Simulation summary

| Crystal | Symmetry | System | Method | Remark | Result |
|---|---|---|---|---|---|
| BAs | F-43m, No. 216 | strained along the (100) plane normal, no lateral cell relaxation | DFT (PBEsol) | - | σ_true at 36% tensile strain 48.8 GPa; σ_true at 39% tensile strain 47.3 GPa |
| amorphous InGaZnO_x (In/Ga/Zn molar ratio 2/1/2) | - | In atom (bonded to 6 O; to 5 O without the defect; 3.91 Å from the defect) at an O vacancy holding one H (charge -1; as H on metal; the missing O was bonded to 2 In and 1 Ga; nearest metals Ga at 1.6 Å, In at 1.6 Å, In at 2.8 Å, Ga at 3.2 Å and Zn at 3.5 Å) | r2SCAN meta-GGA | such values missed their lab check, which had only other elements; a learned potential made the glass; it may ionize in a larger cell; metals trap two of the electrons, and in HSE06 such forms are almost never as stable as charge +1 | C_Q (e²qQ/h) of ¹¹⁵In 182 MHz; EFG tensor asymmetry 0.86 |
| a bilayer of GaSe-type Ga2SeTe (Te-Ga-Ga-Se from the bottom) on ZrSe2 with its upper layer shifted 5/12 of the cell's long diagonal from AbC CaaC stacking | - | sites lettered from the bottom, anions in capitals, strained to a common lattice, AbC AbbA is at 1/3 | r2SCAN+rVV10 | not checked against measurements; rough, as the gap is nearly or fully closed | energy relative to AbC AbbA stacking 10.57 meV per unit cell; d_int (distance between the layers' facing atomic planes) 3.379 Å; potential step (top vacuum minus bottom vacuum) -198.4 mV |
| Si on Sn's site in free-standing monolayer SnS (puckered) | - | - | r2SCAN+rVV10 | the same atoms are lower as another defect; not checked against measurements | formation energy when neutral (from diamond-structure Si and α-Sn) 0.88 eV |